We ran r²SCAN+SOC on the (100) surface of V3Mo4 (space group I4/mmm) (4.6 Å film) and found that its average DOS within approximately ±0.2 eV of the Fermi level is 1.070 states/eV per atom.
We ran DFT (PBEsol) on the (010) surface plane of orthorhombic Ge1 La3 S2 (space group Immm) (film thickness 8.9 Å) and found that its average DOS within approximately ±0.2 eV of the Fermi level is 0.447 states/eV per atom.
We ran HSE06 hybrid DFT on the (110) surface plane of tetragonal Hf1 Mn3 Ta2 (space group P4/mmm) (film thickness 8.6 Å) (remark: doubtful) and found that its average DOS within approximately ±0.2 eV of the Fermi level is 0.370 states/eV per atom.
We ran HSE06 hybrid DFT on the (0001) surface of TaRh3 (space group P63/mmc) (4.4 Å film) and found that its average DOS within approximately ±0.2 eV of the Fermi level is 0.694 states/eV per atom.
When the (010) surface plane of orthorhombic Au5 Pt1 (space group Cmmm) (film thickness 6.0 Å) is calculated with DFT (PBEsol), the average DOS within approximately ±0.2 eV of the Fermi level is 0.310 states/eV per atom.
We ran HSE06 hybrid DFT on the (101) surface plane of tetragonal Ta4 W5 (space group I4/mmm) (film thickness 9.1 Å) and found that its average DOS within approximately ±0.2 eV of the Fermi level is 0.638 states/eV per atom.
When the (101) surface plane of tetragonal Ga1 Ru1 Sr1 (space group P4/nmm) (film thickness 7.5 Å) is calculated with HSEsol (remark: doubtful), the average DOS within approximately ±0.2 eV of the Fermi level is 0.275 states/eV per atom.
When the (100) surface of TbRu2P2 (space group I4/mmm) (6.0 Å film) is calculated with HISS, the average DOS within approximately ±0.2 eV of the Fermi level is 0.351 states/eV per atom, the electron spin polarization in an energy window around E_F is 2.54 % and the largest atomic spin magnetic moment is 6.106 Bohr magnetons.